{"formula": "CaLaPd2P2", "sg": "P-3m1", "xc": "r2SCAN", "lightness (L*)": 66, "CIELAB a* (+ red, − green)": 5, "b*": -1, "chroma in the CIE L*a*b* colour space": 5}